DFT results

An O atom (bonded to 1 In and 2 Ga at 1.83 to 2.13 Å) in a-InGaZnO4 at a low density of 5.24 g/cm³ (quenched, defect-free, sample ID 2) was studied in LAK on r2SCAN geometries (remark: such values missed their lab check; a learned potential made the glass), where its electric quadrupole coupling constant C_Q of the O-17 nucleus equals 3.39 MHz.